Simulation summary

Task: estimate the r2SCAN+rVV10 result for P42/nmc tetragonal ZrO₂ containing 6.25% yttrium and 6.25% niobium on the metal sites (zero pressure, one Zr₂₈Y₂Nb₂O₆₄ SQS) (remark: this method missed its lab check).
Answer: orientationally averaged static dielectric constant, clamped cell 43.8, smallest principal component of the clamped static dielectric tensor 20.3, ε_2^S (static, ε_1^S ≤ ε_2^S ≤ ε_3^S, principal values) 51.9 and largest principal low-frequency dielectric constant, clamped (fixed strain) 59.1

Task: estimate the r2SCAN ΔSCF result for an O atom (neighbours Ga at 1.79 Å (which has 4 O), Ga at 1.82 Å (4 O), In at 2.55 Å (4 O); 2.3 Å from the defect) at an O vacancy (charge 0; the missing O was bonded to 2 In and 1 Ga; nearest metals In at 1.0 Å, In at 2.2 Å, Ga at 2.9 Å, Ga at 3.4 Å and Zn at 3.7 Å) in amorphous InGaZnO4 (cooled at 270 K/ps) (remark: not checked against measurements; a learned potential made the glass; the structure isn't a minimum in HSE06).
Answer: O 1s chemical shift in binding energy, referenced to the average of all O sites in the defect-free film -0.09 eV

Task: estimate the ωB97X-D3(BJ) result for the transition state of the gas-phase ligand exchange NiCl2 + Si2H6 → NiHCl + SiH3SiH2Cl (triplet path).
Answer: Mayer bond order (MBO) of the additional Ni–H bond linking the reactants 0.25, sum of Hirshfeld atomic charges Σq over the fragment from reactant 1 -0.11 e and integrated spin density on the atoms of reactant 1 1.80

Q: What does DD-r2SCAN give for the Si-vacancy pair (Si_Hf–V_O) in o-hafnium oxide (Pca2₁, no. 29) (most stable geometry for each charge state) (remark: not checked against measurements)?
A: The lowest principal elastic dipole moment at charge +2 and E_F = E_v (positive sign: defect expands the lattice) is -12.9 eV, the intermediate principal component of the defect elastic dipole in charge state +2, Fermi energy at the valence-band maximum, positive for a defect that expands the host is -4.2 eV and the P_max(q = +2, E_F = E_VBM), largest eigenvalue of the elastic dipole tensor (positive = expansion) is 3.9 eV.